Calculations on PtBi (space group Pm-3m) with DFT (PBEsol) yield a density of states N(E) averaged over approximately EF ± 0.2 eV of 0.418 states/eV per atom, a VRH shear modulus G of 21.74 GPa, a VRH-averaged elastic modulus E of 61.78 GPa, an energy per atom referenced to the P63/mmc structure of 231.4 meV per atom, a Voigt-Reuss-Hill Poisson ratio ν_VRH of 0.421 and a polycrystalline longitudinal elastic wave velocity vl of 3.151 km s⁻¹.
Calculations on rhombohedral W4HfCN4 (space group R3m) with DFT (PBEsol) yield a density of states N(E) averaged over approximately EF ± 0.2 eV of 0.532 states/eV per atom.
Calculations on hexagonal MoReS4 (space group P-6m2) with DFT (LDA) yield a density of states N(E) averaged over approximately EF ± 0.2 eV of 0.552 states/eV per atom.
Calculations on B32 LiZn with DFT (PBEsol) yield a density of states N(E) averaged over approximately EF ± 0.2 eV of 0.301 states/eV per atom and an average band velocity magnitude at EF of 10.20 10⁵ m/s.
Calculations on SbBPAs (space group R3m) with DFT (LDA) yield a density of states N(E) averaged over approximately EF ± 0.2 eV of 0.235 states/eV per atom and an average band velocity magnitude at EF of 12.50 10⁵ m/s.
Calculations on C15 ZrCo2 (space group Fd-3m) (lattice fixed to that of ZrCr2) with DFT (LDA) yield a density of states N(E) averaged over approximately EF ± 0.2 eV of 1.446 states/eV per atom and a highest spin magnetic moment among all atomic sites of 0.001 μB.
With DFT (LDA), we obtain for GeTe (space group P63/mmc) (remark: doubtful) a density of states N(E) averaged over approximately EF ± 0.2 eV of 0.170 states/eV per atom.
Calculations on simple cubic bismuth (space group Pm-3m) with DFT (PBE) yield a density of states N(E) averaged over approximately EF ± 0.2 eV of 0.577 states/eV per atom and an average band velocity magnitude at EF of 16.40 10⁵ m/s.
Calculations on hexagonal Mg2La (space group P6_3/mmc) with DFT (LDA) yield a density of states N(E) averaged over approximately EF ± 0.2 eV of 0.964 states/eV per atom.
With optB88-vdW, we obtain for hexagonal ScZn2Te3H (space group P-6m2) a density of states N(E) averaged over approximately EF ± 0.2 eV of 0.159 states/eV per atom.
With DFT (PBEsol), we obtain for B2 MgAg (space group Pm-3m) a density of states N(E) averaged over approximately EF ± 0.2 eV of 0.279 states/eV per atom, an average band velocity magnitude at EF of 12.72 10⁵ m/s, a VRH shear modulus G of 31.95 GPa, a VRH-averaged elastic modulus E of 83.65 GPa, an elastic stiffness constant C11 of 91.09 GPa and an elastic stiffness constant C12 of 64.00 GPa. As measured, it has a C11 of 85 GPa and a C12 of 56 GPa (B2, single crystal, 298 K).
With vdW-DF-cx, we obtain for hexagonal SnWS2Se2 (space group P-6m2) a density of states N(E) averaged over approximately EF ± 0.2 eV of 0.328 states/eV per atom.
Calculations on orthorhombic GdFePt (space group Imma) ((001) plane strained biaxially by +2.4%) with DFT (PBE) yield a density of states N(E) averaged over approximately EF ± 0.2 eV of 0.887 states/eV per atom, a spin polarization near the Fermi level of -49.52 %, a highest spin magnetic moment among all atomic sites of 6.656 μB, a total energy per atom referenced to zero strain of 11.21 meV per atom and an average in-plane stress (tensile positive) of 3.944 GPa.
With DFT (PBEsol), we obtain for CoAg3 (space group Pmm2) (+1.5% uniaxial strain along [100]) a density of states N(E) averaged over approximately EF ± 0.2 eV of 1.016 states/eV per atom, a spin polarization near the Fermi level of -73.75 %, a highest spin magnetic moment among all atomic sites of 1.724 μB, a total energy per atom referenced to zero strain of 1.586 meV per atom and a uniaxial stress (+ tensile, − compressive) of 2.140 GPa.
Calculations on tetragonal SiIn (space group I-4m2) (1 GPa) with revTPSS yield a density of states N(E) averaged over approximately EF ± 0.2 eV of 0.461 states/eV per atom and an average band velocity magnitude at EF of 10.56 10⁵ m/s.
Calculations on hexagonal FeNi (space group P-6m2) with PW91 yield a density of states N(E) averaged over approximately EF ± 0.2 eV of 0.838 states/eV per atom, an average band velocity magnitude at EF of 3.401 10⁵ m/s, a spin polarization near the Fermi level of -61.60 % and a highest spin magnetic moment among all atomic sites of 2.590 μB. When Fe0.5Ni0.5 (alloy, Fm-3m) is measured, the ordered moment is 2.6 μB (for Fe, neutron diffraction and magnetometry).